First-principles data

According to harmonic phonons in HSE06 (as a correction to r2SCAN's), CaFe2O4-type MgAl$_2$O$_4$ has an average vibrational frequency calculated with the HSE06 hybrid functional of 459 cm-1, a vibrational zero-point energy (ZPE) with the HSE06 hybrid functional of 85.4 meV atom⁻¹, a wavenumber of the softest cell-doubling phonon with the HSE06 hybrid functional (negative when imaginary) of 90 cm-1, a highest phonon wavenumber from the HSE06 hybrid functional of 903 cm-1, a HSE06 rms displacement of O along one axis at 0 K of 0.049 Å and a HSE06 mean force constant of O of 275 N/m.

At the harmonic phonons in HSE06 (as a correction to r2SCAN's) level, BiGaO$_3$ [Pcca, orthorhombic] shows an average vibrational frequency calculated with the HSE06 hybrid functional of 320 cm-1, a vibrational zero-point energy (ZPE) with the HSE06 hybrid functional of 59.6 meV atom⁻¹, a wavenumber of the softest cell-doubling phonon with the HSE06 hybrid functional (negative when imaginary) of 6 cm-1, a highest phonon wavenumber from the HSE06 hybrid functional of 750 cm-1, a HSE06 mean force constant of O of 200 N/m and an average O phonon frequency (HSE06) of 416 cm-1.

According to harmonic phonons in HSE06 (as a correction to r2SCAN's), SrCu$_2$O$_2$ [I4$_1$/amd, tetragonal] has an average vibrational frequency calculated with the HSE06 hybrid functional of 248 cm-1, a vibrational zero-point energy (ZPE) with the HSE06 hybrid functional of 46.1 meV atom⁻¹, a lowest phonon frequency at zone-boundary wavevectors that double the primitive cell (HSE06, imaginary taken as negative) of 54.9 cm-1 and a highest phonon wavenumber from the HSE06 hybrid functional of 645 cm-1.